First-principles data

trigonal Ta₂HgO₆ (space group P3̄1m) was studied in r2SCAN+rVV10, where its magnetization M equals 0.00 Bohr magnetons per atom.

monoclinic ThTe₃ (space group P2₁/m) was studied in r2SCAN+rVV10, where its magnetization M equals 0.00 Bohr magnetons per atom.

trigonal Pb₃Pt₂ (space group P3̄m1) was studied in r2SCAN+rVV10, where its magnetization M equals 0.00 Bohr magnetons per atom.

Within r2SCAN, orthorhombic AuPdBa₂ (space group Pmmn) is found to have a magnetization M of 0.00 Bohr magnetons per atom.

Within r2SCAN+rVV10, rhombohedral CeB₂C (space group R3̄m) is found to have a magnetization M of 0.00 Bohr magnetons per atom.

Within r2SCAN, orthorhombic Sc₅Si₆ (space group Cmmm) is found to have a magnetization M of 0.00 Bohr magnetons per atom.

FeSi-type RuGe was studied in r2SCAN, where its magnetization M equals 0.00 Bohr magnetons per atom.

Within r2SCAN+rVV10, half-Heusler TiNiSn (space group F-43m) is found to have a magnetization M of 0.00 Bohr magnetons per atom.

V3W2Si3 (space group P63/mcm) was studied in r2SCAN, where its magnetization M equals 0.00 Bohr magnetons per atom.

Rb2Cd2O3 (space group P21/c) was studied in r2SCAN+rVV10, where its magnetization M equals 0.00 Bohr magnetons per atom.

tetragonal HgAg₂I₄ (space group I4̄) was studied in r2SCAN, where its magnetization M equals 0.00 Bohr magnetons per atom.

Within r2SCAN, Cs2Pd3Hg4Pb (space group R-3m) is found to have a magnetization M of 0.00 Bohr magnetons per atom.